First-principles data

Within r²SCAN, an In atom (neighbours O at 2.11, 2.11, 2.12 and 2.17 Å; nearest metal Zn at 3.06 Å; 2.14 Å from the defect) at an O vacancy (charge +1; the missing O was bonded to 2 In, 1 Ga and 1 Zn; nearest metals In at 2.1 Å, In at 2.2 Å, Ga at 2.4 Å, Zn at 2.5 Å and In at 3.2 Å) in glassy InGaZnO4 (remark: not checked against measurements; a learned potential made the glass; this method's Ga and In couplings were 30 to 70% too small in two measured radicals; the isotropic part lacks core polarization; this form is never the stable one in HSE06) is found to have an isotropic ¹¹⁵In HFCC of 1323 MHz, a ¹¹⁵In hyperfine coupling tensor principal component (smallest in magnitude) of 1275 MHz, a principal ¹¹⁵In hyperfine coupling constant of intermediate magnitude of 1280 MHz and a ¹¹⁵In hyperfine coupling tensor principal component (largest in magnitude) of 1416 MHz.